First-principles data

compound; symmetry; functional; bulk modulus [GPa]
LiCa₇V₈O₁₆; C2/m, No. 12; DFT (r2SCAN); 151
W₅Mo₄; I4/mmm, No. 139; DFT (r2SCAN); 299
TiNbC2; R-3m; DFT-PBEsol; 294
Ta₃Fe₈Al; P3m1, No. 156; DFT (r2SCAN); 184